First-principles data

[HSE06@PBE] cubic perovskite strontium hafnate, +1.6% uniaxial strain along [110]: theoretical energy band gap = 5.4 eV [measured: unstrained SrHfO3 (cubic perovskite, Pm-3m): band gap = 6.1 eV]
[PW91] ordered Sc0.25Ga0.25Al0.5N in Cm, at 10 GPa: theoretical energy band gap = 3.2 eV
[LDA (VWN)] Au4InBi in R3, -4.5% biaxial strain in the (0001) plane: theoretical energy band gap = 0.0 eV
[LDA] ZrScPb2 in Pmmm: theoretical energy band gap = 0.0 eV